Simulation summary

Zr2CuSi (P42/nmc) by r2SCAN (remark: the magnetic order is undecided) -> net spin moment 0.13 Bohr magnetons per atom
AlV2O4 (I41md) by r2SCAN+U -> net spin moment 0.00 Bohr magnetons per atom